First-principles data

crystal & functional & remark & result \\
\hline
Y2C(0001) [R-3m] on Li2O(111) [Fm-3m] & r2SCAN+rVV10 with HSE06 band edges & this method failed a lab check: a barrier's change between two metals on one substrate & n-SBH 4.52 eV; p-SBH 2.15 eV \\
Ga(010) on W2C(111) (ζ-Fe2N structure) & r2SCAN+rVV10 & - & work of interfacial separation per unit area 2.97 J/m2; contact angle θ 0 deg; interlayer distance at the interface 1.28 Å \\
MgF2(100) [P42/mnm] deposited on Bi2Te3(0001) [R-3m] & r2SCAN+rVV10 with HSE06 band edges & - & valence band step from Bi2Te3 to MgF2 -6.06 eV; conduction band step from Bi2Te3 to MgF2 3.31 eV \\
film of C(0001) [P63/mmc] on BaSnO3(100) [Pm-3m] & r2SCAN+rVV10 & - & closest atomic contact across the interface 3.22 Å; dipole potential step across the interface -0.911 eV \\